{"compound": "initially unpassivated niobium (110) surface with hydrogen adsorbed to an areal density of 9.8 atoms/nm²", "system": "0.92 nm² cell", "method": "r2SCAN+rVV10", "remark": "from a provisional projection", "H-Nb ICOHP (avg.), added H attached to 3 Nb [eV]": -1.67, "ICOBI bond index of the H–Nb bonds, averaged over added H with Nb coordination number 3": 0.25}
{"compound": "bare Ag(111)", "system": "ordered monolayer of the alkyne C10H18 (R-C≡CH → RCC* + ½ H2, R = octyl)", "method": "optB88-vdW on rev-vdW-DF2 geometries", "remark": "this kind of calculation missed its lab check", "packing density with the lowest energy per molecule among 3.97, 4.63 and 5.56 [molecules/nm²]": 5.56}
{"compound": "gas-phase dissociative ionization e⁻ + LaCp2Br → LaCpBr + Cp⁺ + 2 e⁻", "method": "r2SCAN-D4//ωB97X-D3(BJ)", "remark": "not checked against measurements", "thermochemical threshold at 0 K [eV]": 12.34}
{"compound": "the reaction Ir(hfac)(CO)2* → Ir(CF3C(O)CC(CF3)O)(CO)2* + H* on Ir(111) precovered with 5.6 NH per nm²", "system": "1.61 nm² cell, hfac: hexafluoroacetylacetonate", "method": "harmonic transition-state theory on RPBE//rev-vdW-DF2", "remark": "the layer has a lower arrangement that the search missed; the barrier may be too high, as the path starts above the reactants' lowest state; counts from the reactant's rearranged layer; the top may be too high, as its layer is in a higher form than the reactant's; the search may have missed a lower arrangement of the layer; may be too fast, as any rise to the separated fragments isn't counted", "log10 of the unblocked reaction probability per gas-surface encounter at 300 °C (no blocking by the layer)": -25.3}
{"compound": "bare Mo(110)", "system": "band of the C-H stretch of CH2 bonded to C and three Mo (the higher in wavenumber of 2 such; one mode per cell) at the reacting site after the step Et* → CH2=CH2* + H* (earlier: Et is adsorbed alone), 1.1 nm² cell", "method": "rev-vdW-DF2", "remark": "such values missed their lab check in r2SCAN+rVV10; the product may have lower forms", "ν̃_harm [cm⁻¹]": 2929}
{"compound": "aluminum nitride (AlN)", "system": "V_N–Sc_Al pair, charge 0, spin 1/2, about Cs symmetry, nucleus: Sc with 4 N at 2.08 to 2.88 Å, part of the defect and with the most spin", "method": "DD-PBE0 on HSE06 geometries", "Voronoi spin population of the atom [electrons]": 0.361}
{"compound": "tetragonal polymorph of Hf0.5Zr0.5O2 (P42/nmc) with 6.25% of its cation sites taken by Sr and 6.25% by W", "system": "stress-free, one quasi-random Hf14Zr14Sr2W2O64 cell", "method": "LDA", "remark": "not checked against measurements; the tetragonal cell is distorted, and is tetragonal only on average", "direction-averaged optical permittivity": 5.40}
{"compound": "amorphous indium gallium zinc oxide with an atomic ratio of In:Ga:Zn = 3:2:1", "system": "O atom (bonded to 2 In and 1 Ga at 1.82 to 2.14 Å), defect-free, quenched sample 4", "method": "HSE06 on r2SCAN geometries", "remark": "such values missed their lab check; a learned potential made the glass", "¹⁷O C_Q [MHz]": 5.53}
{"compound": "amorphous HfO2 with 6.7 F per nm²", "system": "surface Hf atom (bonded to 7 O, and to F of the adsorbate; 3.8 Å below the adsorbate-free surface's top heavy atom) beside intact adsorbed F2, coverage 0.84 per nm²", "method": "HSE06 ΔSCF on r2SCAN+rVV10 geometries", "remark": "its lab check passed, but had no case like this; one small patch, and a learned potential made the glass; the surface is metastable, as it has a lower form; partly dissociated, with a bond stretched by over 18%; its calibration, in a metal, may not carry over; at best metastable, as a reacted form is lower; less sure for a transition metal in a compound", "Hf 4f7/2 core-level binding energy (CLBE, from the surface's pre-adsorption vacuum level, aligned to one measured peak) [eV]": 22.52}
{"compound": "non-crystalline Ga-Zn oxide of metal composition Ga:Zn = 2:1", "system": "Ga atom (bonded to 4 O at 1.81 to 1.88 Å) (the higher in coupling of 2 such), defect-free, quenched sample 5", "method": "r2SCAN", "remark": "such values missed their lab check; a learned potential made the glass; the sign means little, as η is near 1", "⁷¹Ga NMR quadrupolar coupling parameter C_Q [MHz]": 14.3, "ηQ": 0.91}
{"compound": "non-crystalline Ga-Zn oxide of metal composition Ga:Zn = 1:5", "system": "Zn atom (bonded to 4 O at 1.91 to 2.18 Å), defect-free, quenched sample 4", "method": "HSE06 on r2SCAN geometries", "remark": "such values missed their lab check; a learned potential made the glass; the sign means little, as η is near 1", "⁶⁷Zn quadrupolar coupling constant C_Q [MHz]": -25.5}
{"compound": "beta-Ga2O3", "space_group": "C2/m", "system": "Fe on Ga's site next to Zn on Ga's site, charge +1, spin 3/2, on the Ga site with 4 O at a mean 1.84 Å and the Ga site with 6 O at a mean 2.00 Å, about C1 symmetry, nucleus: O with 1 Fe at 1.81 Å and 2 Ga at 1.93 to 2.07 Å, 1.81 Å from the atom with the most spin", "method": "r2SCAN on HSE06 geometries", "remark": "the ground state is unsure", "¹⁷O CQ [MHz]": -5.65, "Voronoi spin population of the atom [electrons]": 0.120}
{"compound": "amorphous In-Ga oxide (In:Ga = 1:5)", "system": "Ga atom (bonded to 4 O; 3.79 Å from the defect) at an O vacancy (charge +2; the missing O was bonded to 3 Ga; nearest metals Ga at 1.8 Å, Ga at 1.9 Å, Ga at 3.3 Å, Ga at 3.5 Å and Ga at 3.6 Å)", "method": "HSE06 on r2SCAN geometries", "remark": "such values missed their lab check; a learned potential made the glass; includes a lasting rearrangement of the glass", "⁷¹Ga NMR quadrupolar coupling parameter C_Q [MHz]": 24.6}
{"compound": "dissociation of SiOC(CH3)(CHC(CH3)(O))* into acac* and Si* on Rh(100)", "system": "acac: acetylacetonate", "method": "rev-vdW-DF2", "remark": "not checked against measurements", "ΔE_rxn (species adsorbed separately) [eV]": -0.18}
{"compound": "BN", "space_group": "F-43m", "system": "Be on B's site next to C on N's site, in its lowest form at each charge", "method": "r2SCAN", "remark": "the pair may not be bound; not checked against measurements", "isotropic elastic dipole in charge state -2 with the Fermi level at the VBM (positive for lattice expansion) [eV]": 13.3}
{"compound": "amorphous In-Ga-Zn oxide (In:Ga:Zn = 1:1:2)", "system": "Zn atom (bonded to 4 O; to 5 O without the defect; 3.35 Å from the defect) at an O vacancy with one H 2.1 Å away (charge -1; as H on metal; the missing O was bonded to 2 Ga and 1 Zn; the metals nearest to the vacant site are Ga at 1.4 Å, Ga at 1.4 Å, Zn at 2.1 Å, In at 3.1 Å and Zn at 3.1 Å)", "method": "r2SCAN", "remark": "not checked against measurements; a learned potential made the glass; metals trap two of the electrons, and in HSE06 such forms are almost never as stable as charge +1; without the cell's charged background, about 0.2 eV higher per unit of positive charge; with the core hole its sign may differ", "initial-state Zn 1s binding energy relative to the average for zinc in the defect-free film [eV]": 0.00, "initial-state ΔBE(Zn 1s) vs. the same atom without the defect [eV]": 0.01}
{"compound": "the gas-phase ion-pair formation e⁻ + CrO2(OH)(OtBu) → CrO2(OH)⁻ + OtBu⁺ (rearranged) + e⁻", "method": "r2SCAN-D4//ωB97X-D3(BJ)", "remark": "not checked against measurements; the double hybrid and the other functionals disagree", "thermochemical threshold at 0 K [eV]": 7.14}
{"compound": "the reaction Si2H6* + Cl* → SiH3SiH2* + HCl* on Ru(0001) precovered with 5.9 Cl per nm²", "system": "1.02 nm² cell", "method": "rev-vdW-DF2", "remark": "not checked against measurements; an adsorbate has partly split; it may split as it lands", "ΔE_rxn (species adsorbed separately) [eV]": 0.42}
{"compound": "non-crystalline In-Ga oxide of metal composition In:Ga = 1:1", "system": "metal with a share of the trapped electrons at interstitial H (charge -1; with two electrons trapped on metals)", "method": "LAK on r2SCAN geometries", "remark": "such values missed their lab check, which had only other elements; a learned potential made the glass; some sites may ionize in a larger cell; some sites aren't minima in HSE06; most sites include a lasting rearrangement of the glass; most sites are probably less stable than at charge +1", "¹¹⁵In C_Q magnitude (mean of 47 In sites) [MHz]": 302, "smallest absolute ¹¹⁵In quadrupole coupling constant C_Q among 47 sites where the atom is In [MHz]": 138, "¹¹⁵In nuclear quadrupole coupling constant C_Q (absolute value, maximum over 47 indium sites) [MHz]": 485, "SD (1σ) of abs(C_Q) for ¹¹⁵In over 47 In sites [MHz]": 82, "¹¹⁵In NMR quadrupolar coupling magnitude abs(C_Q), averaged over the 8 sites with 3 In–O bonds each [MHz]": 376, "¹¹⁵In NMR quadrupolar coupling magnitude abs(C_Q), averaged over the 26 sites with 4 In–O bonds each [MHz]": 286}
{"compound": "gallium nitride (GaN)", "system": "N_i–Al_Ga pair, charge +2, C1 symmetry, local vibrational mode: the 3rd highest of 8", "method": "RPBE at r2SCAN's lattice", "remark": "may lie within the host's longitudinal optical band", "harmonic mode frequency ω (72-site supercell, Brillouin zone sampled at one point) [cm⁻¹]": 775}
{"compound": "paired Nb_W and Cl_S substitutionals at adjacent sites in free-standing monolayer 2H-WS2", "method": "rev-vdW-DF2", "stable defect charge q (EF = midgap) [e]": 0.00}
{"compound": "gaseous IrCp(vtms)", "system": "name: (cyclopentadienyl)(vinyltrimethylsilane)iridium", "method": "binary-encounter-Bethe (BEB) theory on G0W0 levels//ωB97X-D3(BJ)", "remark": "not checked against measurements", "Maxwellian electron-impact ionization rate coefficient at Te = 2 eV [m³/s]": 2.8e-15, "Maxwellian electron-impact ionization rate coefficient at Te = 3 eV [m³/s]": 1.5e-14, "Maxwellian electron-impact ionization rate coefficient at Te = 5 eV [m³/s]": 7.5e-14, "Maxwellian electron-impact ionization rate coefficient at Te = 10 eV [m³/s]": 3.3e-13}
{"compound": "pristine β-Si3N4(0001)", "system": "C atom (in C12H9Co2O6; bonded to 3 H and C; one of 3 alike) of reacted dicobalt hexacarbonyl tert-butylacetylene (split into C12H9Co2O6 (on N and Si) and H (on N)), coverage 0.67 per nm²", "method": "r2SCAN ΔSCF on r2SCAN+rVV10 geometries", "remark": "not checked against measurements; the surface is metastable, as it has a lower form; other products may be lower", "core-level C 1s binding-energy shift (relative to C bonded to 3 H and C in gaseous CCTBA) [eV]": -0.61, "initial-state part of the C 1s shift (relative to C bonded to 3 H and C in gaseous CCTBA) [eV]": 0.26, "final-state (screening) part of the C 1s shift (relative to C bonded to 3 H and C in gaseous CCTBA) [eV]": -0.87}
{"compound": "cubic strontium titanate", "space_group": "Pm-3m", "system": "Ni_Ti", "method": "DD-RSH-CAM", "remark": "this charge state isn't settled", "nearest-neighbour Ni–O distance, charge state +2 [Å]": 1.89, "Δr(Ni) from the lattice site, q = +2 [Å]": 0.29, "nearest-neighbour Ni–O distance, charge state +1 [Å]": 1.90, "Δr(Ni) from the lattice site, q = +1 [Å]": 0.25}